Relaxed structures from a DFT study of one Ne atom in amorphous TiSi2O6

They can include metastable forms, forms that only their symmetry keeps from distorting, and reference structures, such as a clean host or a free molecule. Many lattices were held, and may come from another functional. Learned potentials proposed many of the starting structures, and made any amorphous part.

A cell of the film with one added Ne (1 Ne, 72 O, 24 Si and 12 Ti atoms), relaxed in r2SCAN+rVV10:
109
Lattice="11.4199 -0.3749 0.1033 -0.3568 11.3142 0.1828 0.1033 0.1897 11.7594" pbc="T T T"
O 1.369 9.531 0.186
O 0.278 4.126 0.492
O 3.065 7.503 0.521
O 7.396 3.654 0.576
Si 2.805 9.076 0.75
O 9.486 9.785 0.725
O 6.192 10.878 0.731
O 4.305 0.784 0.784
O 10.193 7.287 0.787
O 8.949 1.289 0.994
Si 3.491 2.144 1
O 4.431 3.3 1.659
O 5.137 5.929 1.688
O 7.796 6.704 1.8
O 2.233 1.822 1.975
Si 0.571 4.645 2
Ti 9.196 11.007 1.965
Ti 7.445 2.831 2.137
O 2.143 5.13 2.051
O 2.841 9.419 2.312
Ti 9.626 6.671 2.422
Si 6.294 11.075 2.352
O 6.553 1.329 2.546
O 10.863 5.334 2.537
Ti 3.763 4.634 2.738
O 7.739 10.513 2.851
O 10.882 -0.023 2.957
Ti 6.617 6.203 3.001
O 0.486 3.408 3.066
O 5.169 10.26 3.105
O 8.965 3.022 3.162
Ne 1.542 7.422 3.213
Si 1.793 2.502 3.397
O 6.742 4.153 3.353
O 10.138 7.975 3.575
Si 3.67 9.936 3.588
O 3.027 3.411 3.912
O 8.513 5.87 4.025
O 6.311 7.678 4.026
O 4.621 5.539 4.146
O 2.909 11.194 4.208
Ti 8.311 4.149 4.389
O 1.407 1.46 4.601
Ti 11.396 -0.095 4.656
O 3.934 8.755 4.682
Si 10.591 8.093 5.126
Si 5.378 8.216 5.249
O -0.047 9.894 5.176
O 0.208 7.302 5.462
Ti 3.207 0.644 5.734
Si 4.15 5.712 5.698
O 2.553 6.001 5.708
O 10.147 0.469 5.817
O 4.92 0.206 6.07
O 8.344 3.547 6.102
O 9.285 8.115 6.114
O 6.105 9.371 6.138
O 5.002 6.981 6.239
Si 1.423 6.877 6.456
O 3.082 2.267 6.592
O 4.573 4.445 6.583
O 2.05 10.792 7.029
O 2.111 8.164 7.122
Si 5.349 10.412 7.144
Si 9.982 0.389 7.431
Si 4.095 3.167 7.447
Si 8.751 3.264 7.628
O 0.776 5.941 7.598
O 8.966 1.63 7.836
O 5.385 2.262 7.843
Ti 9.004 8.352 7.881
Si 2.585 9.502 7.869
O 9.97 4.248 8.025
O 4.204 9.594 7.982
O 11.391 0.822 8.137
O 9.231 10.197 8.072
O 6.416 11.182 8.095
O 10.078 6.971 8.469
O 7.395 7.798 8.535
O 7.525 3.465 8.65
Si 10.832 5.534 8.552
O 3.422 3.71 8.825
Ti 6.552 1.407 8.883
O 1.935 9.49 9.344
Si 0.209 1.461 9.613
O 0.586 2.999 9.956
O 5.375 0.675 10.064
O 11.247 5.213 10.093
Si 7.307 7.335 10.112
O 1.283 0.401 10.164
Si 3.943 3.909 10.334
O 7.651 5.749 10.258
O 5.557 3.648 10.406
O 10.899 9.063 10.425
O 10.201 0.791 10.473
O 7.679 1.802 10.482
Ti 7.312 3.991 10.496
Si 0.957 10.092 10.464
O 5.863 7.548 10.822
O 8.447 8.271 10.789
O 9.651 3.324 10.908
Si 11.232 3.81 10.87
O 3.769 5.428 10.858
Si 9.126 1.78 11.151
O 3.141 2.888 11.303
Si 5.244 0.034 11.526
Si 9.808 8.65 11.563
O 4.071 9.968 11.63
Ti 4.587 6.71 11.821

A cell of the film with one added Ne (1 Ne, 72 O, 24 Si and 12 Ti atoms), relaxed in r2SCAN+rVV10:
109
Lattice="11.4199 -0.3749 0.1033 -0.3568 11.3142 0.1828 0.1033 0.1897 11.7594" pbc="T T T"
O 1.379 9.512 0.265
O 0.287 4.216 0.529
O 3.063 7.454 0.521
O 7.339 3.63 0.609
O 10.199 7.28 0.811
O 9.411 9.755 0.777
O 6.191 10.919 0.816
O 4.294 0.821 0.852
Si 2.785 9.004 0.859
Si 3.48 2.182 1.044
O 8.908 1.268 1.059
O 4.403 3.357 1.695
O 5.154 5.974 1.757
O 7.789 6.743 1.847
O 2.22 1.867 2.017
Si 0.573 4.714 2.05
Ti 9.135 10.976 2.027
O 2.132 5.232 2.137
Ti 7.41 2.827 2.187
Si 6.246 11.083 2.444
Ti 9.617 6.707 2.456
O 2.764 9.216 2.453
O 10.855 5.381 2.606
O 6.518 1.335 2.657
Ti 3.76 4.698 2.788
O 10.844 -0.019 2.983
O 7.687 10.511 2.951
O 0.484 3.462 3.098
Ti 6.634 6.232 3.071
O 5.079 10.249 3.111
O 8.952 3.03 3.177
Si 1.788 2.557 3.433
O 6.741 4.166 3.397
O 10.133 8.025 3.589
Si 3.615 9.865 3.665
O 3.022 3.463 3.948
O 8.505 5.884 4.067
O 6.335 7.711 4.093
O 4.647 5.567 4.205
O 2.833 11.126 4.253
Ti 8.317 4.152 4.417
O 1.414 1.498 4.621
Ti 11.419 -0.078 4.667
O 3.953 8.744 4.796
Si 10.635 8.116 5.127
O -0.015 9.919 5.189
Si 5.414 8.225 5.333
O 0.298 7.339 5.391
Ti 3.194 0.657 5.751
Si 4.191 5.727 5.764
O 2.602 6.038 5.792
O 10.212 0.471 5.873
O 4.912 0.219 6.073
O 8.321 3.511 6.117
O 9.347 8.103 6.138
O 6.131 9.399 6.203
O 5.068 6.976 6.317
Si 1.432 6.908 6.477
O 3.056 2.288 6.61
O 4.593 4.439 6.628
O 2.044 10.825 7.061
O 2.059 8.196 7.207
Si 5.343 10.446 7.179
Si 10.029 0.383 7.484
Si 4.065 3.174 7.482
Si 8.738 3.238 7.644
O 0.718 5.95 7.562
O 9.032 1.631 7.867
O 5.319 2.235 7.903
Ti 9.006 8.353 7.896
Si 2.572 9.543 7.918
O 6.747 -0.087 7.961
O 9.924 4.265 8.03
O 4.193 9.619 8.002
O 9.238 10.192 8.1
O 11.429 0.776 8.235
O 10.07 6.984 8.508
O 7.394 7.782 8.539
Si 10.8 5.534 8.556
O 7.511 3.422 8.672
O 3.402 3.741 8.86
Ti 6.478 1.414 8.976
O 1.957 9.591 9.406
Si 0.213 1.462 9.707
Ne 2.082 6.936 9.81
O 0.568 3.01 10.026
O 5.337 0.604 10.141
O 11.202 5.2 10.095
Si 7.308 7.329 10.118
O 1.292 0.437 10.313
O 7.578 5.725 10.277
O 5.564 3.497 10.394
Si 3.973 3.878 10.36
O 7.68 1.782 10.523
Ti 7.303 3.955 10.524
O 10.919 9.1 10.491
O 10.2 0.788 10.553
Si 0.976 10.126 10.554
O 8.486 8.233 10.773
Si 11.211 3.828 10.923
O 3.934 5.393 10.915
O 5.89 7.608 10.857
O 9.635 3.321 10.994
Si 9.114 1.768 11.22
O 3.129 2.902 11.337
Si 5.226 0.027 11.63
Si 9.807 8.647 11.593
O 4.08 9.946 11.83
Ti 4.647 6.731 11.867

A cell of the film with one added Ne (1 Ne, 72 O, 24 Si and 12 Ti atoms), relaxed in r2SCAN+rVV10:
109
Lattice="11.795 0.0352 -0.0403 0.0325 11.7829 0.3446 -0.0397 0.3433 11.582" pbc="T T T"
O 5.935 0.816 0.174
Si 5.584 5.555 0.366
Si 4.378 0.481 0.531
O 3.569 1.861 0.473
Si 7.382 0.373 0.774
O 10.928 1.568 0.82
Si 9.544 2.371 0.84
Si 0.123 0.234 0.946
O 1.708 4.179 1.064
O 4.605 4.487 1.054
O 3.008 7.274 1.148
O 0.431 7.854 1.083
O 8.271 1.576 1.462
Ti 3.297 3.316 1.504
O 9.634 3.852 1.453
O 6.118 6.568 1.525
O 1.394 0.539 1.916
O 11.072 10.854 1.916
O 10.833 6.061 2.249
O 7.069 11.099 2.299
O 4.474 11.637 2.407
Si 11.736 7.369 2.511
Si 9.694 4.986 2.614
O 8.28 5.726 2.739
O 2.693 9.573 2.755
Ti 2.861 7.82 2.892
Si 6.773 6.242 2.974
O 3.412 2.721 3.154
O 10.88 8.55 3.206
Si 5.792 11.26 3.317
O 1.291 7.059 3.412
Si 11.075 10.15 3.387
Ti 2.186 11.195 3.491
O 5.868 5.12 3.709
O 6.827 7.563 3.928
O 6.02 0.69 4.009
O 10.07 4.254 4.004
O 4.237 7.557 4.031
O 5.554 9.883 4.085
O 0.645 10.529 4.204
O 9.829 10.658 4.254
O 3.078 0.259 4.403
O 7.127 3.038 4.555
Si 5.544 8.342 4.559
O 8.511 0.845 4.928
Ti 3.343 2.034 4.91
Si 7.042 1.485 5.006
Si 5.97 4.117 4.971
O 1.667 2.58 5.28
O 4.636 3.331 5.386
Si 10.376 4.822 5.477
O 11.256 6.222 5.463
Si 9.359 11.293 5.644
O 9.083 5.491 6.224
O 5.549 8.308 6.174
O 6.428 4.974 6.285
O 11.074 3.687 6.37
O 8.396 10.205 6.361
O 6.485 1.423 6.509
O 10.597 11.685 6.602
O 3.705 1.295 6.784
Ti 0.874 2.909 6.839
Ti 10.358 7.088 6.802
O 4.314 10.445 7.142
O 8.458 7.686 7.228
O 11.027 8.713 7.272
Ti 7.521 5.849 7.384
Si 5.209 9.162 7.518
Si 11.043 0.345 7.739
O 0.445 1.376 7.708
Si 8.155 9.267 7.657
O 2.011 3.966 7.752
Ti 5.506 1.925 7.973
Si 3.803 11.719 8.009
O 6.655 9.529 8.161
O 10.866 6.186 8.264
O 9.772 1.005 8.515
O 3.748 5.824 8.478
O 6.315 6.584 8.537
O 4.491 3.312 8.621
O 4.391 8.316 8.628
O 4.974 0.373 8.705
Si 3.239 4.313 8.744
O 8.183 4.721 8.675
Si 10.801 9.355 8.773
O 9.188 9.654 8.846
O 11.559 10.787 8.892
O 2.501 11.365 8.895
O 7.053 2.101 9.054
Si 4.827 6.834 9.119
Ti 8.53 1.487 9.705
O 11.255 8.312 9.903
Ti 11.093 6.453 10.018
O 2.621 4.287 10.255
Ti 8.351 4.812 10.432
O 11.733 4.735 10.505
Ti 2.099 11.041 10.629
O 9.427 6.212 10.71
O 4.849 6.715 10.735
O 9.073 3.009 10.825
O 1.997 9.251 10.842
O 1.383 6.61 10.855
Si 1.426 4.94 11.113
Ne 7.045 9.001 11.129
O 6.828 5.088 11.316
O 0.698 11.945 11.416
O 8.274 12.077 11.405
O 3.586 11.534 11.533
Si 1.717 7.961 11.753

A cell of the film with one added Ne (1 Ne, 72 O, 24 Si and 12 Ti atoms), relaxed in r2SCAN+rVV10:
109
Lattice="11.795 0.0352 -0.0403 0.0325 11.7829 0.3446 -0.0397 0.3433 11.582" pbc="T T T"
O 5.929 0.811 0.176
Si 5.583 5.547 0.363
Si 4.372 0.475 0.531
O 3.563 1.855 0.472
Si 7.377 0.371 0.777
O 10.923 1.56 0.82
Si 9.541 2.366 0.838
Si 0.119 0.225 0.946
O 1.705 4.173 1.062
O 4.602 4.481 1.054
O 3.003 7.266 1.145
O 0.427 7.847 1.081
O 9.633 3.847 1.45
O 8.266 1.574 1.462
Ti 3.294 3.31 1.503
O 6.121 6.562 1.519
O 1.39 0.529 1.916
O 11.068 10.845 1.916
O 10.83 6.053 2.246
O 7.064 11.099 2.304
O 4.468 11.63 2.407
Si 11.733 7.361 2.508
Si 9.692 4.979 2.612
O 8.279 5.718 2.74
O 2.689 9.564 2.753
Ti 2.857 7.811 2.888
Si 6.771 6.236 2.971
O 3.408 2.713 3.151
O 10.877 8.541 3.204
Si 5.785 11.255 3.32
O 1.288 7.05 3.41
Si 11.072 10.141 3.387
Ti 2.183 11.185 3.491
O 5.865 5.114 3.703
O 6.823 7.557 3.926
O 6.009 0.685 4.013
O 10.069 4.245 4.001
O 4.235 7.548 4.026
O 5.549 9.876 4.085
O 0.642 10.519 4.205
O 9.825 10.647 4.255
O 3.074 0.25 4.402
O 7.123 3.031 4.551
Si 5.54 8.335 4.557
O 8.503 0.835 4.922
Ti 3.341 2.026 4.907
Si 7.037 1.479 5.005
Si 5.966 4.11 4.965
O 1.665 2.571 5.278
O 4.632 3.324 5.382
Si 10.374 4.815 5.473
O 11.252 6.217 5.458
Si 9.352 11.285 5.643
O 9.08 5.482 6.22
O 5.543 8.3 6.172
O 6.423 4.968 6.278
O 11.074 3.681 6.365
O 8.389 10.197 6.362
O 6.485 1.421 6.511
Ne 2.133 7.917 6.452
O 10.589 11.68 6.601
O 3.704 1.288 6.782
Ti 0.872 2.901 6.835
Ti 10.353 7.082 6.797
O 4.31 10.437 7.142
O 8.453 7.678 7.225
O 11.02 8.708 7.267
Ti 7.518 5.84 7.379
Si 5.204 9.152 7.517
Si 11.038 0.338 7.737
O 0.44 1.369 7.706
O 2.008 3.959 7.749
Si 8.15 9.257 7.657
Ti 5.504 1.918 7.974
Si 3.801 11.712 8.008
O 6.65 9.516 8.163
O 10.864 6.179 8.258
O 9.768 0.997 8.516
O 3.744 5.815 8.475
O 6.311 6.574 8.532
O 4.488 3.305 8.62
O 4.386 8.306 8.626
O 4.971 0.365 8.704
Si 3.235 4.304 8.742
O 8.179 4.71 8.669
Si 10.797 9.348 8.77
O 9.183 9.645 8.846
O 11.554 10.78 8.889
O 2.498 11.36 8.893
O 7.049 2.093 9.058
Si 4.824 6.824 9.115
Ti 8.527 1.479 9.707
O 11.253 8.304 9.898
Ti 11.09 6.445 10.013
O 2.617 4.279 10.252
Ti 8.347 4.803 10.426
O 11.729 4.727 10.501
Ti 2.095 11.034 10.628
O 9.424 6.202 10.702
O 4.848 6.706 10.731
O 9.073 3.003 10.823
O 1.993 9.244 10.84
O 1.379 6.603 10.851
Si 1.422 4.932 11.11
O 6.825 5.078 11.312
O 0.694 11.937 11.415
O 8.27 12.073 11.409
O 3.582 11.528 11.532
Si 1.713 7.953 11.75

A cell of the film with one added Ne (1 Ne, 72 O, 24 Si and 12 Ti atoms), relaxed in r2SCAN+rVV10:
109
Lattice="11.795 0.0352 -0.0403 0.0325 11.7829 0.3446 -0.0397 0.3433 11.582" pbc="T T T"
O 5.92 0.823 0.183
Si 5.576 5.563 0.363
Si 4.363 0.484 0.534
O 3.553 1.863 0.474
Si 7.368 0.38 0.782
O 10.912 1.548 0.804
Si 9.537 2.366 0.838
Si 0.108 0.214 0.935
O 1.721 4.203 1.061
O 4.616 4.482 1.059
O 3.01 7.272 1.144
O 0.432 7.84 1.078
O 8.261 1.581 1.466
Ti 3.298 3.322 1.503
O 9.633 3.847 1.451
O 6.092 6.591 1.518
O 1.388 0.511 1.895
O 11.057 10.839 1.914
O 10.846 6.041 2.251
O 7.053 11.11 2.312
O 4.456 11.636 2.409
Si 11.743 7.354 2.508
Si 9.677 4.994 2.6
O 8.275 5.76 2.68
O 2.693 9.56 2.759
Ti 2.867 7.809 2.891
Ne 0.279 2.838 3.048
Si 6.77 6.261 2.957
O 3.396 2.722 3.153
O 10.884 8.533 3.201
Si 5.773 11.267 3.325
O 1.298 7.045 3.408
Si 11.07 10.134 3.385
Ti 2.182 11.186 3.484
O 5.887 5.127 3.701
O 6.828 7.577 3.918
O 5.991 0.701 4.017
O 9.994 4.275 4.009
O 4.24 7.552 4.037
O 5.54 9.889 4.094
O 0.64 10.521 4.197
O 9.825 10.629 4.261
O 3.064 0.256 4.399
O 7.134 3.038 4.549
Si 5.544 8.346 4.561
O 8.497 0.827 4.896
Ti 3.356 2.028 4.908
Si 7.038 1.486 5.001
Si 5.98 4.122 4.962
O 1.692 2.576 5.312
O 4.646 3.333 5.371
O 11.235 6.227 5.45
Si 10.353 4.829 5.471
Si 9.347 11.284 5.639
O 9.076 5.493 6.245
O 5.56 8.307 6.176
O 11.07 3.685 6.337
O 6.428 4.977 6.28
O 8.383 10.206 6.371
O 6.503 1.429 6.512
O 10.581 11.694 6.596
O 3.73 1.288 6.778
Ti 0.863 2.914 6.845
Ti 10.351 7.088 6.802
O 4.318 10.441 7.14
O 8.453 7.686 7.236
O 11.019 8.716 7.266
Ti 7.512 5.852 7.389
Si 5.209 9.156 7.521
Si 11.029 0.346 7.735
O 0.428 1.381 7.711
Si 8.15 9.266 7.667
O 1.993 3.967 7.767
Ti 5.506 1.922 7.968
Si 3.811 11.714 8.008
O 6.65 9.52 8.178
O 10.875 6.185 8.259
O 9.757 0.998 8.517
O 3.739 5.821 8.466
O 6.303 6.584 8.537
O 4.487 3.31 8.608
O 4.378 8.312 8.621
O 4.979 0.368 8.705
Si 3.235 4.31 8.741
O 8.173 4.726 8.683
Si 10.8 9.356 8.769
O 9.186 9.653 8.852
O 11.555 10.789 8.881
O 2.502 11.369 8.887
O 7.044 2.103 9.061
Si 4.813 6.831 9.113
Ti 8.519 1.484 9.71
O 11.259 8.313 9.897
Ti 11.101 6.454 10.013
O 2.634 4.287 10.258
Ti 8.352 4.818 10.438
O 11.743 4.737 10.502
Ti 2.093 11.041 10.62
O 9.438 6.212 10.71
O 4.83 6.708 10.729
O 9.065 3.01 10.825
O 1.393 6.615 10.839
O 1.998 9.253 10.841
Si 1.436 4.947 11.106
O 6.831 5.109 11.32
O 0.679 11.928 11.402
O 8.257 12.079 11.413
O 3.575 11.539 11.53
Si 1.721 7.96 11.748

A cell of the film with one added Ne (1 Ne, 72 O, 24 Si and 12 Ti atoms), relaxed in r2SCAN+rVV10:
109
Lattice="11.795 0.0352 -0.0403 0.0325 11.7829 0.3446 -0.0397 0.3433 11.582" pbc="T T T"
O 5.947 0.807 0.197
Si 5.585 5.545 0.372
Si 4.389 0.468 0.546
O 3.579 1.847 0.482
Si 7.396 0.368 0.797
O 10.944 1.553 0.801
Si 9.563 2.361 0.847
Si 0.131 0.214 0.952
O 1.71 4.16 1.083
O 4.605 4.481 1.066
O 0.452 7.858 1.098
O 3.022 7.257 1.163
O 8.292 1.568 1.48
Ti 3.304 3.302 1.514
O 9.664 3.837 1.469
O 6.126 6.562 1.526
O 1.405 0.518 1.919
O 11.068 10.851 1.936
O 10.848 6.055 2.245
O 7.081 11.101 2.328
O 4.481 11.625 2.422
Si 11.751 7.362 2.519
Si 9.709 4.984 2.616
O 8.292 5.72 2.726
O 2.707 9.555 2.771
Ti 2.873 7.802 2.906
Si 6.785 6.232 2.972
O 3.42 2.704 3.161
O 10.89 8.537 3.214
Si 5.797 11.252 3.338
O 1.301 7.044 3.424
Si 11.079 10.137 3.402
Ti 2.195 11.179 3.499
O 5.886 5.103 3.703
Ne 11.116 1.655 3.767
O 6.837 7.549 3.932
O 6.012 0.679 4.037
O 10.075 4.266 4.014
O 4.248 7.541 4.049
O 5.563 9.869 4.097
O 0.653 10.515 4.213
O 9.832 10.627 4.279
O 3.078 0.246 4.416
O 7.141 3.023 4.564
Si 5.557 8.328 4.57
O 8.508 0.819 4.938
Ti 3.358 2.021 4.92
Si 7.047 1.473 5.024
Si 5.984 4.106 4.97
O 1.688 2.578 5.298
O 4.65 3.321 5.387
Si 10.386 4.82 5.488
O 11.268 6.218 5.482
Si 9.357 11.27 5.663
O 9.094 5.485 6.239
O 5.571 8.297 6.186
O 6.438 4.971 6.28
O 11.082 3.675 6.369
O 8.392 10.187 6.385
O 6.5 1.425 6.531
O 10.593 11.667 6.621
O 3.724 1.281 6.794
Ti 0.879 2.897 6.849
Ti 10.366 7.077 6.821
O 4.329 10.431 7.152
O 8.465 7.671 7.253
O 11.031 8.703 7.291
Ti 7.526 5.837 7.391
Si 5.218 9.145 7.53
O 0.448 1.36 7.713
Si 8.159 9.25 7.684
Si 11.046 0.33 7.754
O 2.006 3.948 7.778
Ti 5.515 1.913 7.994
Si 3.817 11.705 8.019
O 6.658 9.505 8.192
O 10.878 6.171 8.28
O 9.778 0.993 8.533
O 3.744 5.805 8.489
O 6.313 6.562 8.543
O 4.491 3.296 8.637
O 4.388 8.296 8.627
O 4.986 0.356 8.718
O 8.185 4.703 8.677
Si 3.238 4.295 8.763
Si 10.807 9.343 8.794
O 9.194 9.641 8.869
O 11.565 10.775 8.909
O 2.514 11.353 8.904
O 7.057 2.089 9.08
Si 4.825 6.816 9.124
Ti 8.538 1.474 9.725
O 11.261 8.297 9.922
Ti 11.098 6.437 10.034
O 2.627 4.272 10.276
Ti 8.349 4.798 10.435
O 11.737 4.72 10.521
Ti 2.117 11.021 10.639
O 9.428 6.194 10.718
O 4.85 6.704 10.741
O 9.079 3.003 10.838
O 2.021 9.229 10.845
O 1.388 6.594 10.876
Si 1.429 4.924 11.132
O 6.826 5.074 11.321
O 0.709 11.91 11.428
O 8.284 12.068 11.427
O 3.601 11.52 11.546
Si 1.734 7.947 11.765

A cell of the film with one added Ne (1 Ne, 72 O, 24 Si and 12 Ti atoms), relaxed in r2SCAN+rVV10:
109
Lattice="11.795 0.0352 -0.0403 0.0325 11.7829 0.3446 -0.0397 0.3433 11.582" pbc="T T T"
O 5.913 0.857 0.171
Si 5.569 5.59 0.357
Si 4.357 0.519 0.527
O 3.547 1.898 0.468
Si 7.362 0.415 0.77
O 10.909 1.6 0.817
Si 9.528 2.408 0.834
Si 0.105 0.266 0.943
O 4.587 4.527 1.049
O 1.691 4.219 1.062
O 2.994 7.314 1.133
O 0.417 7.895 1.076
O 9.622 3.888 1.448
O 8.251 1.617 1.456
Ti 3.28 3.354 1.499
O 6.111 6.604 1.513
O 1.377 0.571 1.911
O 11.056 10.885 1.915
O 10.817 6.098 2.237
O 7.049 11.141 2.296
O 4.454 11.674 2.402
Si 11.724 7.403 2.502
Si 9.682 5.022 2.607
O 8.268 5.759 2.736
O 2.675 9.605 2.753
Ti 2.847 7.851 2.879
Si 6.76 6.277 2.965
O 3.395 2.758 3.148
O 10.873 8.582 3.205
Si 5.771 11.297 3.313
O 1.28 7.083 3.397
Si 11.061 10.182 3.386
Ti 2.17 11.229 3.487
O 5.853 5.153 3.695
O 6.814 7.597 3.921
O 5.998 0.723 4.009
O 10.063 4.291 3.996
O 4.228 7.584 4.011
O 5.535 9.915 4.074
O 0.629 10.566 4.203
O 9.811 10.684 4.251
O 3.062 0.294 4.398
O 7.111 3.071 4.545
Si 5.528 8.375 4.548
O 8.492 0.876 4.917
Ti 3.328 2.069 4.904
Si 7.025 1.519 5.001
Si 5.955 4.151 4.958
O 1.652 2.615 5.277
O 4.621 3.367 5.377
Si 10.364 4.858 5.47
O 11.245 6.258 5.458
Si 9.338 11.324 5.638
O 9.069 5.528 6.213
Ne 2.084 8.278 6.233
O 5.524 8.342 6.163
O 6.413 5.012 6.269
O 11.059 3.723 6.364
O 8.373 10.239 6.358
O 6.473 1.462 6.506
O 10.576 11.717 6.596
O 3.693 1.331 6.777
Ti 0.857 2.941 6.834
Ti 10.341 7.122 6.793
O 4.295 10.479 7.136
O 8.438 7.719 7.22
O 11.005 8.749 7.266
Ti 7.504 5.884 7.372
Si 5.187 9.193 7.509
Si 11.023 0.377 7.732
O 0.425 1.407 7.701
Si 8.134 9.299 7.653
O 1.992 3.993 7.754
Ti 5.491 1.959 7.969
Si 3.788 11.755 8.003
O 6.632 9.555 8.156
O 10.849 6.22 8.255
O 9.751 1.038 8.508
O 3.727 5.853 8.472
O 6.294 6.614 8.523
O 4.474 3.344 8.619
O 4.366 8.345 8.615
O 4.959 0.406 8.698
Si 3.221 4.343 8.743
O 8.166 4.754 8.662
Si 10.78 9.388 8.768
O 9.166 9.685 8.841
O 11.537 10.82 8.888
O 2.484 11.406 8.888
O 7.035 2.139 9.053
Si 4.807 6.865 9.109
Ti 8.514 1.523 9.701
O 11.234 8.344 9.897
Ti 11.075 6.484 10.009
O 2.606 4.321 10.255
Ti 8.332 4.844 10.419
O 11.717 4.768 10.499
Ti 2.08 11.078 10.622
O 9.408 6.242 10.7
O 4.835 6.751 10.725
O 9.06 3.045 10.819
O 1.365 6.646 10.847
O 1.978 9.288 10.828
Si 1.409 4.976 11.109
O 6.809 5.118 11.305
O 0.678 11.979 11.411
O 8.253 12.116 11.402
O 3.566 11.572 11.528
Si 1.7 7.999 11.742

A cell of the film with one added Ne (1 Ne, 72 O, 24 Si and 12 Ti atoms), relaxed in r2SCAN+rVV10:
109
Lattice="11.7657 0.1765 -0.2044 0.1759 11.9293 0.0032 -0.2019 0.0015 11.8138" pbc="T T T"
O 9.004 7.479 0.318
O 11.729 0.528 0.448
Si 7.559 8.305 0.39
O 7.059 2.146 0.515
Ne 0.235 6.937 0.453
O 10.177 10.529 0.547
O 3.537 2.413 0.753
O 9.751 2.579 0.886
O 6.382 7.432 1.048
Si 4.755 7.429 1.051
O 7.566 9.742 1.129
O 4.222 8.952 1.173
Ti 11.562 2.148 1.27
Ti 2.888 10.14 1.384
Si 8.356 2.088 1.489
Ti 8.929 10.688 1.8
O 8.387 0.466 1.893
O 2.634 4.569 2.049
Si 2.857 2.951 2.114
O 1.434 9.277 2.057
O 1.425 2.282 2.337
O 4.239 6.617 2.331
O 3.524 11.447 2.461
O 8.034 2.917 2.846
O 11.074 8.249 2.927
Si 2.956 5.854 2.955
O 10.93 1.599 3.053
O 1.679 6.844 3.058
Si 0.931 8.263 3.209
O 3.976 2.639 3.252
O 8.992 9.774 3.564
O 6.23 10.904 3.635
O 8.832 7.162 3.888
Si 9.882 8.385 4.008
Ti 4.437 11.227 3.982
Si 7.804 2.363 4.344
O 6.286 1.844 4.423
O 3.352 5.403 4.447
Si 10.497 1.164 4.518
Si 4.713 2.183 4.609
O 8.847 1.157 4.661
O 1.187 8.947 4.672
O 3.879 9.683 4.663
Ti 7.393 10.122 4.689
O 11.093 11.512 4.801
O 5.966 5.639 4.859
Ti 7.385 6.788 4.99
O 4.068 0.756 5.06
O 6.795 8.493 5.149
O 8.078 3.557 5.414
Si 4.568 5.025 5.44
O 10.448 8.757 5.49
O 4.629 3.418 5.65
O 11.056 2.034 5.786
Ti 0.103 9.973 5.827
Ti 2.932 9.308 6.192
O 7.455 11.023 6.227
O 8.286 6.246 6.427
O 1.671 10.584 6.476
O 2.444 7.637 6.738
Ti 8.524 4.493 6.87
O 4.2 5.671 6.87
O 10.306 4.246 7.249
O 1.566 5.227 7.385
O 4.149 9.725 7.438
Si 2.82 6.255 7.496
O 8.57 9.053 7.513
Ti 10.925 2.22 7.606
O 10.955 6.852 7.552
O 11.481 9.869 7.689
Si 7.763 10.444 7.723
Ti 10.235 8.44 7.892
O 11.393 0.528 8.072
O 7.26 4.391 8.143
Ti -0.037 5.097 8.219
O 9.249 2.098 8.343
O 6.436 10.184 8.545
O 8.654 11.527 8.504
O 0.336 2.995 8.93
Si 4.912 9.841 8.854
Si 0.276 10.889 8.913
O 3.127 6.508 9.063
O 1.871 10.89 9.085
Si 8.559 0.99 9.319
Si 7.059 5.192 9.538
O 5.712 6.064 9.535
O 8.379 6.131 9.747
O 9.965 8.218 9.682
O 4.715 8.488 9.693
O 7.12 1.561 9.763
O 4.368 11.055 9.769
Si 4.41 6.928 9.934
O 0.207 5.175 10.018
O 11.399 10.78 10.161
Si 2.882 11.493 10.196
O 2.656 1.16 10.306
Si 0.752 3.667 10.419
O 4.87 2.608 10.515
O 2.39 3.702 10.457
Si 8.735 7.536 10.467
O 7.353 8.464 10.56
O 9.412 0.652 10.653
O 7.02 4.092 10.705
Si 6.449 2.584 10.832
Si 3.327 2.482 10.966
Si 10.687 11.611 11.348
O 4.049 6.729 11.5
O 2.421 10.841 11.596
O 0.14 3 11.726
